First-principles data

Hg2Zn4S3Se3 in P3m1, +1% axial strain in the [0001] direction
functional: r2SCAN meta-GGA
lowest zone-centre optic mode frequency (negative when imaginary): 21.24 1/cm

La6MoO12 in R-3, pressure: 4 GPa
functional: DFT-LDA
theoretical energy band gap: 2.4 eV

HfZr3C2As2 in P3m1
functional: r2SCAN meta-GGA
cell volume per atom: 16 Å^3/atom

NaAg3SnSe4 in P-43m
functional: SCAN
remark: doubtful
me*: 0.25 mₑ